{"compound": "Cd2TeS", "space_group": "I-42d", "method": "r2SCAN+rVV10", "magnetization M [Bohr magnetons per atom]": 0.0}
{"compound": "BiSc4Te3", "space_group": "I4/mmm", "method": "r2SCAN+rVV10", "magnetization M [Bohr magnetons per atom]": 0.0}